Compound	Symmetry	Case	Method	Remark	Result
beta-Si3N4	-	nearest-neighbor Si_N–Ti_Si pair, charge +2, spin 3/2, on the N site with 3 Si at a mean 1.74 Å, about Cs symmetry, nucleus: Ti with 5 N at 2.34 to 2.75 Å and 3 Si at 2.56 to 2.66 Å, part of the defect and with the most spin	DD-PBE0 on HSE06 geometries	transition-metal guests' couplings missed their lab check; the ground state is unsure; much of the isotropic part may be the PAW potential's error; the orbital term is left out, and may be large	⁴⁷Ti isotropic hyperfine coupling constant 17.8 MHz
rutile (TiO2)	-	Mn_Ti defect, charge -2, spin 5/2, about D2h symmetry, nucleus: Ti with 6 O at 1.87 to 1.99 Å, 3.56 Å from the atom with the most spin, mean of 4 alike	HSE06	hardly checked against measurements for such a metal	⁴⁷Ti isotropic hyperfine coupling constant 0.28 MHz; ⁴⁷Ti anisotropic hyperfine coupling b (A∥ = a + 2b) -0.14 MHz
4H-SiC	P63mc	Si on C's site next to Ti on Si's site, 4H polytype, charge +1, spin 1/2, on the quasi-cubic site of C and the quasi-cubic site of Si, about C3v symmetry, nucleus: Ti with 4 C at 1.97 to 2.16 Å and 4 Si at 2.49 to 2.57 Å, part of the defect, 2.49 Å from the atom with the most spin	HSE06	transition-metal guests' couplings missed their lab check; much of the isotropic part may be the PAW potential's error; the orbital term is left out, and may be large	⁴⁷Ti isotropic hyperfine coupling constant 5.09 MHz
tetragonal SrTiO3	I4/mcm	Os on Ti's site, charge +1, spin 3/2, about C1 symmetry, nucleus: Ti with 6 O at 1.87 to 2.04 Å, 3.93 Å from the atom with the most spin, mean of 3 alike	DD-PBE0 on HSE06 geometries	hardly checked against measurements for such a metal; some of the distortion may be the host's own	⁴⁷Ti isotropic hyperfine coupling constant 0.66 MHz; ⁴⁷Ti anisotropic hyperfine coupling b (A∥ = a + 2b) -0.05 MHz